Calculated properties

According to rVV10, SbNSe (P21/c) (remark: doubtful: the cell may not be fully relaxed) has a modulus of rigidity (Hill average) of 4.49 GPa and a VRH-averaged elastic modulus E of 11.35 GPa.